Simulation summary

Within HSE06@PBE, monoclinic Ge6SSe2Te3 [C2] is found to have a calculated lowest direct band-gap energy E_dir of 0.627 eV.
A sheet of HfSSe (-0.8% uniaxial strain along a shortest lattice vector) was studied in SCAN, where its calculated lowest direct band-gap energy E_dir equals 0.909 eV.
Within rev-vdW-DF2, W2SSe3 [P3m1] (+1% uniaxial strain along [1-100]) is found to have a calculated lowest direct band-gap energy E_dir of 1.263 eV.
monoclinic ordered GeS0.25Se0.75 [Pm] (ε_biax = -0.8% in the (001) plane) was studied in HSE06@PBE, where its calculated lowest direct band-gap energy E_dir equals 1.452 eV.
orthorhombic ordered Si0.5Ge0.5O2 [Cmmm] was studied in GW (G₀W₀@LDA), where its calculated lowest direct band-gap energy E_dir equals 5.002 eV.
Within GGA-PBE, orthorhombic Pb2ZrSnO6 [Pmm2] (uniaxially strained by +1.5% along [100], zero transverse strain) is found to have a calculated lowest direct band-gap energy E_dir of 2.620 eV.
Within GW (G₀W₀@PBE), rutile (TiO2) (uniaxially strained by +4.5% along [110], zero transverse strain) is found to have a calculated lowest direct band-gap energy E_dir of 3.269 eV. In experiments on unstrained TiO2 (rutile, P42/mnm), the smallest direct gap is 3.2 eV.
Within AM05, orthorhombic ordered AlSe0.5S0.5 [Pmn2_1] (2 GPa) is found to have a calculated lowest direct band-gap energy E_dir of 1.918 eV.